SrCaAg3 (Cmcm), (010) surface, 13.9 Å film; r2SCAN meta-GGA; mean nearest-neighbour distance 2.953 Å; slab thickness between the outermost nuclei 11.61 Å; shortest interatomic contact 2.740 Å
tetragonal Ir2SbSnSr(100) slab (P4/nmm), 4.4 Å thick; r2SCAN meta-GGA; mean nearest-neighbour distance 2.687 Å; slab thickness between the outermost nuclei 3.291 Å; shortest interatomic contact 2.518 Å
Bi2PdSn3Sr3, (10-10) slab, about 14 Å thick, orientation given in the ordered crystal's axes, with barium in place of the outermost strontium; DFT (PBEsol); mean nearest-neighbour distance 3.044 Å; thickness t measured between outermost atomic centres 12.83 Å; d_NN between a substituted site and the rest of the film 3.173 Å
tetragonal GaGe2MgSr(100) slab (I-4m2), 6.5 Å thick; DFT (PBEsol); mean nearest-neighbour distance 2.728 Å; slab thickness between the outermost nuclei 4.674 Å; shortest interatomic contact 2.497 Å
tetragonal AgSr2(101) slab (I4/mcm), 10.5 Å thick; r2SCAN meta-GGA; mean nearest-neighbour distance 3.170 Å; slab thickness between the outermost nuclei 8.841 Å; shortest interatomic contact 2.960 Å
orthorhombic AlMnSi(010) slab (Pnma), 4.5 Å thick; DFT (PBEsol) (remark: doubtful); mean nearest-neighbour distance 2.449 Å; slab thickness between the outermost nuclei 3.443 Å; shortest interatomic contact 2.390 Å
hexagonal AlCaPt(10-10) slab (P-62m), 11.8 Å thick; r2SCAN meta-GGA; mean nearest-neighbour distance 2.692 Å; slab thickness between the outermost nuclei 10.98 Å; shortest interatomic contact 2.512 Å
tetragonal terbium oxytelluride(101) slab (I4/mmm), 3.7 Å thick; DFT (PBEsol); mean nearest-neighbour distance 2.289 Å; slab thickness between the outermost nuclei 2.052 Å; shortest interatomic contact 2.107 Å
ScVSb, (001) film, about 13 Å thick (on the ordered crystal's own axes), with Y for the outermost Sc; DFT (PBEsol); mean nearest-neighbour distance 2.711 Å; thickness t measured between outermost atomic centres 11.35 Å; d_NN between a substituted site and the rest of the film 2.998 Å
Ca2Zn3Ge (Pmc21), (110) surface, 3.8 Å film; DFT (PBEsol); mean nearest-neighbour distance 2.659 Å; slab thickness between the outermost nuclei 2.954 Å; shortest interatomic contact 2.459 Å
CoPdZn2 (P4/mmm), (110) surface, 4.1 Å film; r2SCAN meta-GGA; mean nearest-neighbour distance 2.469 Å; slab thickness between the outermost nuclei 2.677 Å; shortest interatomic contact 2.399 Å
Nb2AuC (R3m), (11-20) surface, 7.8 Å film; r2SCAN meta-GGA; mean nearest-neighbour distance 2.290 Å; slab thickness between the outermost nuclei 6.180 Å; shortest interatomic contact 2.050 Å